DFT results

According to rev-vdW-DF2, hexagonal-diamond Ge [P6_3/mmc] (+2.4% biaxial strain in the (0001) plane) has a lowest q = 0 optical phonon frequency ν_opt (minus sign if imaginary) of 47.14 cm^-1.
At the PET-OMat-S (machine-learned potential) level, GeSi3O8 [Immm] (+1.5% biaxial strain in the (010) plane) shows a lowest q = 0 optical phonon frequency ν_opt (minus sign if imaginary) of 188.8 cm^-1.